DFT results

rev-vdW-DF2//r2SCAN+rVV10 run on H-covered GaN(0001) surface with (2×2) periodicity and N adatoms, neutral O atom on N's site, 1.05 nm² cell (remark: r2SCAN+rVV10 missed its lab check; includes a rearrangement of the surface; the polar slab has an unscreened field) finished: segregation energy from the sixth atomic layer to an adatom's place (negative if favourable) = -0.36 eV
rev-vdW-DF2//r2SCAN+rVV10 run on GaN(0001̄)-(2×2)-Ga_ad, clean surface, neutral Si atom on Ga's site, 1.05 nm² cell (remark: r2SCAN+rVV10 missed its lab check; the polar slab has an unscreened field; the reference has a trapped carrier, so it depends on that one's depth) finished: segregation energy from the sixth atomic layer to an adatom's place (negative if favourable) = 1.50 eV, E(layer 2) − E(layer 6) = -0.83 eV, E(layer 4) − E(layer 6) = -0.15 eV
RPBE//r2SCAN+rVV10 run on H-covered GaN(0001) surface with (2×2) periodicity and N adatoms, neutral As atom on N's site, 1.05 nm² cell (remark: r2SCAN+rVV10 missed its lab check) finished: segregation energy from the sixth atomic layer to an adatom's place (negative if favourable) = -3.15 eV, E(layer 2) − E(layer 6) = -3.39 eV, E(layer 4) − E(layer 6) = -0.29 eV